Calculated properties

| crystal | system | functional | remark | net number of unpaired spins (1.3 Å apart) |
|---|---|---|---|---|
| isolated Fe⁰–Pd⁰ atom pair | unrestricted formalism, lowest electronic state obtained | scalar-relativistic Hartree-Fock | unlike r2SCAN's | 4 |